Calculated properties

URhGa5 [P4/mmm] was studied in MACE-MPA-0 (machine-learned potential), where its cell volume per atom equals 18 Å³/atom.